Calculated properties

Li$_{4}$Al$_{3}$Ge$_{3}$O$_{12}$Cl [P$\bar{4}$3n, #218] by r2SCAN meta-GGA => 1D u$_{rms}$(Li) at 298 K 0.123 angstrom, 1D u$_{rms}$(Al) at 298 K 0.081 angstrom, 1D u$_{rms}$(Ge) at 298 K 0.078 angstrom, 1D u$_{rms}$(O) at 298 K 0.095 angstrom, 1D u$_{rms}$(Cl) at 298 K 0.141 angstrom
cristobalite-like BPO$_{4}$, p-type transport by HSE06 with spin–orbit coupling => Seebeck coefficient S at T = 900 K and doping concentration 1e+18 cm⁻³ 917 uV/K, Seebeck coefficient S at T = 900 K and doping concentration 1e+19 cm⁻³ 718 uV/K, Seebeck coefficient S at T = 900 K and doping concentration 1e+20 cm⁻³ 520 uV/K, Seebeck coefficient S at T = 900 K and doping concentration 1e+21 cm⁻³ 321 uV/K
LiO$_{2}$ [Immm, #71] by r2SCAN meta-GGA => ħΩ_p 3.4 eV, root-mean-square Fermi velocity 0.35 ×10⁶ m/s, DOS at E$_{F}$ summed over both spin channels 0.33 per eV per atom, electron-phonon interaction constant λ$_{el}$-ph 0.61, electron-phonon coupling parameter for transport 0.79, phonon energy at which the cumulative transport electron-phonon coupling reaches half its total 19 meV
β-TcCl$_{3}$, at T = 600 K by r2SCAN+rVV10 => lattice thermal conductivity 3.6 W/m-K, lattice thermal conductivity without isotope scattering 3.6 W/m-K, lattice thermal conductivity at a grain size of 100 nm 2.7 W/m-K, lattice heat diffusivity 1.9 mm²/s, ρc_v 1.89 MJ/(m³ K), anharmonic linewidth/frequency (heat-capacity-weighted, %) 2.3
SmTaO4 [P2/c] by r2SCAN meta-GGA => nearest-neighbour Ta–O distance 1.87 angstrom, nearest-neighbour Sm–O distance 2.35 angstrom
CdSiAsP [Cc, #9] by r2SCAN meta-GGA (remark: signs depend on the cell's orientation) => Pockels tensor component r$_{13}$ 3.55 pm/V, Pockels tensor component r$_{23}$ -3.52 pm/V, Pockels tensor component r$_{51}$ 3.48 pm/V, Pockels tensor component r$_{42}$ -3.46 pm/V, Pockels tensor component r$_{11}$ -0.28 pm/V, Pockels tensor component r$_{31}$ 0.23 pm/V
Li$_{2}$SnTeO$_{6}$ [Pnn2, #34], p-type transport by HSE06 with spin–orbit coupling => Seebeck coefficient S at T = 600 K and doping concentration 1e+18 cm⁻³ 741 uV/K, Seebeck coefficient S at T = 600 K and doping concentration 1e+19 cm⁻³ 543 uV/K, Seebeck coefficient S at T = 600 K and doping concentration 1e+20 cm⁻³ 346 uV/K, Seebeck coefficient S at T = 600 K and doping concentration 1e+21 cm⁻³ 160 uV/K
Ag2In2TeS3 [C2], In 3d5/2 core level by HSE06 hybrid DFT => binding energy below the valence band edge 441.50 eV
Li2O [Fm-3m], at 600 K by r2SCAN meta-GGA => cubic force at classical thermal amplitudes (% of harmonic) 25, Γ$_{4ph}$ as a percentage of Γ$_{total}$ for heat-carrying phonons 20, percent of lattice heat conduction due to interband phonon tunneling 10
BeZnSi$_{2}$As$_{4}$ [I$\bar{4}$, #82] by r2SCAN meta-GGA => average phonon frequency of the Be atoms 459 cm^-1, average phonon frequency of the Zn atoms 163 cm^-1, average phonon frequency of the Si atoms 346 cm^-1, average phonon frequency of the As atoms 185 cm^-1
Na$_{5}$InS$_{4}$ [P2$_{1}$/m, #11] by r2SCAN meta-GGA => vibrational frequency with the highest IR intensity 248 cm^-1, highest infrared intensity among the vibrational modes 381 km/mol, combined IR intensity of all vibrational modes 2302 km/mol, highest infrared-active longitudinal optical mode frequency 342 cm^-1
CsNaHfO$_{3}$ [Cmcm, #63] by r2SCAN meta-GGA => root-mean-square displacement of cesium atoms along a at 298 K 0.120 angstrom, root-mean-square displacement of cesium atoms along b at 298 K 0.129 angstrom, rms displacement of Cs along c at 298 K 0.115 angstrom, root-mean-square displacement of sodium atoms along a at 298 K 0.112 angstrom, root-mean-square displacement of sodium atoms along b at 298 K 0.113 angstrom, rms displacement of Na along c at 298 K 0.119 angstrom
Cs2H6TeO6Cl2 [P21/c], electrons by HSE06 with spin–orbit coupling => peak relaxation-time-normalized power factor at room temperature 3.4 ×10¹⁰ W/(m K² s), peak relaxation-time-normalized power factor at 600 K 8.1 ×10¹⁰ W/(m K² s), peak relaxation-time-normalized power factor at 900 K 11 ×10¹⁰ W/(m K² s)
SrPd [Cmcm, #63] by r2SCAN meta-GGA => ħω_p,a 1.8 eV, ħω_p,b 1.9 eV, Drude plasma energy ħω_p in the c direction 2.1 eV
LaYZn2As2O2 [P4mm], at 600 K by r2SCAN meta-GGA => median group velocity of heat-carrying phonons along the direction of highest thermal conductivity 1.9 km/s, median phonon scattering time for heat-carrying modes in the direction of best heat conduction 2.8 ps
Sr3GaP3 [Cmce], at 300 K by r2SCAN+rVV10 => lattice thermal conductivity 2.6 W/m-K, lattice thermal conductivity without isotope scattering 2.6 W/m-K, lattice thermal conductivity at a grain size of 100 nm 1.6 W/m-K, lattice heat diffusivity 1.8 mm²/s, ρc_v 1.47 MJ/(m³ K), anharmonic linewidth/frequency (heat-capacity-weighted, %) 2.1
AgScP$_{2}$Se$_{6}$ [P$\bar{3}$1c, #163], p-type transport by r2SCAN with spin–orbit coupling => peak relaxation-time-normalized power factor at room temperature 16 ×10¹⁰ W/(m K² s), peak relaxation-time-normalized power factor at 600 K 21 ×10¹⁰ W/(m K² s), peak relaxation-time-normalized power factor at 900 K 26 ×10¹⁰ W/(m K² s)
NiAs-type ScTe [P63/mmc] by r2SCAN meta-GGA => temperature coefficient of resistance (TCR) at room temperature 0.36 % per K, ρ(77 K) 7.2 uOhm cm, lowest 8 nm nanowire resistivity among the three axes at room temperature 38 uOhm cm, current-weighted carrier mean free path ℓ (300 K) 4.8 nm, Drude lifetime τ$_{D}$ at room temperature 11 fs, electronic thermal conductivity from the Wiedemann–Franz law at room temperature 17 W/m-K
ZnInAlTeSe3 [P1] by r2SCAN and r2SCAN+rVV10 => n for E ∥ (θ = 78° from z, φ = −46° from x) 2.575, n for E ∥ (θ = 17° from z, φ = 86° from x) 2.608, n for E ∥ (θ = 77° from z, φ = −138° from x) 2.659
Ca2SnIrO6 [P21/c] by r2SCAN meta-GGA => 1D u$_{rms}$(Ca) at 0 K 0.047 angstrom, 1D u$_{rms}$(Sn) at 0 K 0.029 angstrom, 1D u$_{rms}$(Ir) at 0 K 0.025 angstrom, 1D u$_{rms}$(O) at 0 K 0.056 angstrom
Zn$_{2}$SnSiAs$_{4}$ [I$\bar{4}$, #82] by r2SCAN meta-GGA => calculated spin-orbit-corrected direct band-gap energy 0.88 eV
CsCl-type MnNi, at T = 600 K by r2SCAN meta-GGA => ω at 50% κ$_{ph}$ accumulation 154 cm^-1, ω at 90% κ$_{ph}$ accumulation 223 cm^-1
Sr$_{3}$Ga$_{3}$Ge$_{2}$TaO$_{14}$ [P321, #150] by r2SCAN meta-GGA => rms displacement of Sr along c at 298 K 0.085 angstrom, root-mean-square displacement of strontium perpendicular to the c axis at 298 K 0.089 angstrom, rms displacement of Ga along c at 298 K 0.071 angstrom, root-mean-square displacement of gallium perpendicular to the c axis at 298 K 0.077 angstrom, rms displacement of Ge along c at 298 K 0.072 angstrom, root-mean-square displacement of germanium perpendicular to the c axis at 298 K 0.075 angstrom
BaHBr [P4/nmm, #129], at T = 600 K by r2SCAN+rVV10 => lattice thermal conductivity 1.5 W/m-K, lattice thermal conductivity without isotope scattering 1.5 W/m-K, lattice thermal conductivity at a grain size of 100 nm 1.3 W/m-K, lattice heat diffusivity 0.99 mm²/s, ρc_v 1.52 MJ/(m³ K), anharmonic linewidth/frequency (heat-capacity-weighted, %) 7.3
CsDyCdSe$_{3}$ [Cmcm, #63], at T = 600 K by r2SCAN+rVV10 => ω at 50% κ$_{ph}$ accumulation 35 cm^-1, ω at 90% κ$_{ph}$ accumulation 104 cm^-1
BPSe$_{4}$ [I$\bar{4}$, #82] by r2SCAN meta-GGA (remark: signs depend on the cell's orientation) => clamped-ion electro-optic coefficient r$_{41}$ -3.60 pm/V, clamped-ion electro-optic coefficient r$_{63}$ -3.58 pm/V, clamped-ion electro-optic coefficient r$_{13}$ -1.74 pm/V, clamped-ion electro-optic coefficient r$_{51}$ -1.75 pm/V
Y2Ir2Cu [Immm] by PBEsol with spin–orbit coupling => bulk resistivity at room temperature 46.0 uOhm cm
RuAg6F12 [R-3] by r2SCAN meta-GGA => average phonon frequency of the Ag atoms 97 cm^-1, average phonon frequency of the Ru atoms 271 cm^-1, average phonon frequency of the F atoms 243 cm^-1
PtS [P42/mmc], holes by HSE06 with spin–orbit coupling => Seebeck coefficient S at room temperature and doping concentration 1e+18 cm⁻³ 463 uV/K, Seebeck coefficient S at room temperature and doping concentration 1e+19 cm⁻³ 271 uV/K, Seebeck coefficient S at room temperature and doping concentration 1e+20 cm⁻³ 128 uV/K, Seebeck coefficient S at room temperature and doping concentration 1e+21 cm⁻³ 72 uV/K
Y$_{2}$CBr$_{2}$ [R$\bar{3}$m, #166] by r2SCAN+rVV10 => dω_max/dP 4.1 cm-1/GPa, Grueneisen coefficient of the highest-lying vibrational mode 0.27, lowest Grüneisen parameter among modes from 50 cm-1 upward 0.27, K 34 GPa
LaMg2TaN4 [Pmn21] by r2SCAN meta-GGA => cohesive energy with SOC 5.60 eV atom⁻¹
AuIn5Se8 [F-43m] by r2SCAN+rVV10 => average phonon frequency of the Au atoms 49 cm^-1, average phonon frequency of the In atoms 110 cm^-1, average phonon frequency of the Se atoms 144 cm^-1